Simulation summary

| compound | symmetry | functional | remark | result |
|---|---|---|---|---|
| Bi2BrCl2I3 | P1 | LDA | - | hole mass (harmonic mean over directions) 0.789 m_e |
| Sc2SSe2 | C2/m | PBEsol | - | hole mass (harmonic mean over directions) 0.358 m_e; shear modulus (Hill average) 37.86 GPa; Young's modulus (Hill average) 92.65 GPa; Poisson's ratio (Hill average) 0.224; longitudinal speed of sound in a polycrystal 5.035 km/s |
| GeP4PbZn2 | I-4 | LDA | - | hole mass (harmonic mean over directions) 0.130 m_e; shear modulus (Hill average) 46.30 GPa; Young's modulus (Hill average) 116.2 GPa; highest zone-centre vibration of the computed cell 371.1 cm⁻¹; energy of mixing from ZnGeP2 and ZnPbP2 in the I-42d structure 9.143 meV/atom; Poisson's ratio (Hill average) 0.255 |
| AgLiHgSiS4 | I-4 | PBEsol+D3(BJ) | - | hole mass (harmonic mean over directions) 1.238 m_e |
| Cu2HgBr2I2 | P1 | r2SCAN | - | hole mass (harmonic mean over directions) 0.746 m_e |
| HgMgNaSb | F-43m | r²SCAN+rVV10 | - | hole mass (harmonic mean over directions) 0.134 m_e |
| AsCa2Mg2PSb2Sr2 | Cm | PBEsol | - | hole mass (harmonic mean over directions) 0.281 m_e; shear modulus (Hill average) 26.14 GPa; Young's modulus (Hill average) 64.50 GPa; highest zone-centre vibration of the computed cell 293.5 cm⁻¹; energy of mixing from Sr2Ca2Mg2AsP3 and Sr2Ca2Mg2Sb3As in the Cm structure 19.41 meV/atom; Poisson's ratio (Hill average) 0.234 |
| Li6SbO5I | F-43m | r²SCAN+D3(BJ)-ATM | doubtful | hole mass (harmonic mean over directions) 2.596 m_e |